Calculated properties

In5Cu2Li3O10 (space group P2/m); r2SCAN; formation enthalpy: -1.67 eV/atom
chalcopyrite FeAgSe2 (space group I-42d); r2SCAN+rVV10, averaged at 300 K; mean hole effective mass mh*: 0.75 m_e
Pd4Yb3La (space group Im-3m); r2SCAN; formation enthalpy: -0.81 eV/atom
LaCoBN (space group P4/nmm); r2SCAN; ħω_p (r²SCAN): 2.64 eV; r2SCAN square-wire resistivity ρ (w = 8 nm, T = 300 K): 75.4 uOhm cm; electrical resistivity due to phonon scattering at 77 K, calculated with Ziman's formula and the r2SCAN functional: 3.70 uOhm cm; temperature coefficient of the phonon-limited resistivity at room temperature in r2SCAN: 0.42 % per K; τ_Drude(300 K): 21.7 fs; maximum-to-minimum directional resistivity ratio from the r²SCAN functional: 1.13